Computed values

1. zinc-blende CdS (space group F4̄3m, no. 216), point defect Si_S: DD-RSH-CAM nearest-neighbour distance dNN of Si (neighbour: Cd), charge -1 2.49 Å, distance of the Si atom from the lattice site, charge -1 0.09 Å